DFT results

Crystal & Case & Theory & Remark & Hf-177 isotropic HFCC [MHz] & b(¹⁷⁷Hf) in A∥ = a + 2b [MHz] \\
\hline
monoclinic hafnium oxide & ($\mathrm{N_{O}}$–$\mathrm{v_{O}}$) defect complex, charge 0, spin 1/2, on the O site with 4 Hf at a mean 2.20 Å and the O site with 3 Hf at a mean 2.08 Å, about C1 symmetry, nucleus: Hf with 6 O at 2.03 to 2.23 Å, with the most spin & PBEsol on HSE06 geometries & hardly checked against measurements for such a metal; the orbital term is left out, and may be large; the isotropic part lacks core polarization & 180 & 13.5 \\